Tl2Ir2O7 (space group P3_121)
functional: DFT-r2SCAN
E_form: -0.90 eV per atom

LiGdMg2Mo6O16 (space group P3m1)
functional: r2SCANh
E_form: -2.44 eV per atom

Ni7Pt4Te (space group P4/mmm)
functional: DFT-r2SCAN
E_form: -0.05 eV per atom

Mn2HfO6 (space group P-31m)
functional: DFT-r2SCAN
E_form: -2.61 eV per atom

Sr3Ge2Te6 (space group R-3c)
functional: DFT-HSE06
E_form: -1.04 eV per atom

YCdAsSe (space group P3m1)
functional: r2SCAN+rVV10
E_form: -1.27 eV per atom

Hf2N2Po (space group Immm)
functional: DFT-HSE06
E_form: -1.42 eV per atom

ZrFeP (space group P-62m)
functional: DFT-r2SCAN
E_form: -1.02 eV per atom

LuUO4 (space group P4/mmm)
functional: DFT-r2SCAN
E_form: -3.73 eV per atom

Pm3BiO6 (space group Ia-3)
functional: DFT-r2SCAN
E_form: -3.08 eV per atom

Ba12Zn12ZrSnS28 (space group I4/m)
functional: HSEsol
E_form: -1.61 eV per atom

RbLa3Hf4Sb2Te2O24 (space group P1)
functional: DFT-r2SCAN
E_form: -2.72 eV per atom